First-principles data

Formula; Space group; System; Functional; Remark; Result
adsorbed SiH3Cl on the silicon-terminated (10-12) surface of TaSi2 already bearing 3.9 N(CH3)2 per square nanometer; -; surface cell area 1.53 nm²; optB88-vdW//rev-vdW-DF2; "the same calculation in rev-vdW-DF2 missed its lab check on clean surfaces; a pose with a barely broken bond is lower; an adsorbed state may be short-lived"; E_ad (negative = bound) -0.42 eV
amorphous InGaZnO4 with 6.9 OH per nm²; -; "band of the bend of OH bonded to Ga (the lower in wavenumber of 2 such; one mode per cell) at the reacting site before the step O-H* + O-AlMe2* → (O)2AlMe* + CH4 (earlier: AlMe3 monomer binds at O-H and loses Me as CH4), 1.2 nm² cell"; PBEsol; "not checked against measurements; one small patch, and a learned potential made the glass; rough, from few k-points"; IR band intensity per simulation cell (sum over both field directions parallel to the surface) 200 km/mol
Ti5Si3; P63/mcm, no. 193; F diffusing interstitially, along the [001] axis of most rapid transport, exposed to HF and H2 at 1 bar each, treated as a dilute solid solution with no compound precipitation; RPBE + harmonic transition-state theory on rescaled r²SCAN geometries and vibrations; "not checked against measurements; beyond the dilute limit, so only a formal value"; "log10 permeability in atoms/(m·s) at 100 °C 6.2; log10 permeability in atoms/(m·s) at 400 °C 11.0; log10 permeability in atoms/(m·s) at 800 °C 13.3"
interstitial O near the interface of amorphous Al2O3 on amorphous InGaZnO4; -; 4.4 Å into the amorphous InGaZnO4 from interface 1, bonded to 2 O at charge +2, bonded to 2 Ga + 1 Zn at charge -2; r2SCAN; "one site in one model; includes a wider rearrangement of the stack; the defect moves or rebonds away from this site; its depth differs with its charge; the same calculation in HSE06 missed its lab check"; effective electron correlation energy, U_eff, of the defect in charge state +1 -0.20 eV
transition state for diffusion of F into the Ru/Si-terminated CsCl-type RuSi(110) surface; -; the weakest-bound atom of a 9.6 F atoms/nm² adlayer (7 per cell), others kept on the surface, between its most stable site within 2.15 Å below the surface and that 2.15–4.3 Å deep; rev-vdW-DF2; the saddle leads to a state with a displaced host atom; "F height above the topmost atoms of the clean surface -1.56 Å; minimum F–Si interatomic distance 1.67 Å; distance d_F–F to the nearest neighbouring F of the overlayer 3.18 Å; Bader charge on F -0.90 e"
aqueous complex-formation reaction Co(C5H7O2)(H2O)4⁺ + C5H7O2⁻ = Co(C5H7O2)2(H2O)2⁰ + 2 H2O; -; ligand, in any protonation state: acetylacetonate; r²SCAN-D4/SMD//B3LYP-D4 with 12 explicit outer waters; "the same calculation in ωB97M-V/SMD missed its lab check; the method's mean absolute error on like measurements is 2.9 log units"; common logarithm of the equilibrium binding constant at 25 °C 9.4
β-Ga2O3; C2/m, no. 12; Pb substituting for Ga, Ga site type: 6 × O at mean 2.00 Å, spin polarization 0 μB at q = +1 and 1 μB at q = 0; HISS; "one charge is never the lowest (negative U); the host also self-traps holes; such barriers missed their lab check, and real ones can be far lower"; E_b,p (classical, CC diagram, q = 0 before capture) 1.55 eV
the aqueous cleavage of the Si-O bond of Si(OH)3-OH by acid hydrolysis with H3O⁺; -; 1 further explicit water, etchant at 1 mol/L, associative path; ωB97M-V/SMD//B3LYP-D4; "this method missed its lab check; with so few waters the barrier may be far off"; "ΔG‡ at 25 °C (maximum rise in G from the reactants or any prior minimum) 55.9 kJ/mol; lg(k/s⁻¹) per bond from Eyring theory at 25 °C and c(etchant) = 1 mol/L 3.0; decimal logarithm of the second-order Eyring rate coefficient per bond in dm³ mol⁻¹ s⁻¹ at 25 °C and infinite dilution 3.0"